Calculated properties

Task: estimate the r²SCAN result for CaNb2O6 (space group #147).
Answer: static k value 20.2
When CaNb2O6 (Pbcn) is measured, the static permittivity is 22.8 (298 K, component 11, at 5-500 kHz).

Q: What does r2SCAN+U, with HSE06's ε∞ give for Cu2Ti2SnO8 (space group #12)?
A: The static k value is 22.9.

Q: What does PBE0 give for Ca2ZrTiSi2O10 (space group P-1)?
A: The static k value is 19.9.

Task: estimate the r2SCANh result for RbHf6(CN2)2F21 (space group Fmm2).
Answer: static k value 7.5

Task: estimate the r2SCANh result for Ga2GeS (space group #122).
Answer: static k value 14.3

Q: What does HSEsol give for Rh2Si3Te3 (space group #148)?
A: The static k value is 21.0.

Q: What does r²SCAN give for johachidolite (CaAlB3O7)?
A: The static k value is 11.1.

Task: estimate the r²SCAN result for ScNb3O6 (space group P6322).
Answer: static k value 15.0